With TM, we obtain for CsNiC2N2Cl [I4/mmm, #139] a maximum site-projected spin moment of 1.574 μB.